First-principles data

HSE06 hybrid DFT run on Al3AuLa3Si2 (space group P31m, no. 157), neutral Al-on-Si antisite (AlSi), periodic cell with 27 atoms finished: mean density of states in a window of roughly ±0.4 eV centred on EF = 0.352 states/eV per atom
optB88-vdW run on MgRhY (space group Pnma, no. 62) finished: mean density of states in a window of roughly ±0.4 eV centred on EF = 0.533 states/eV per atom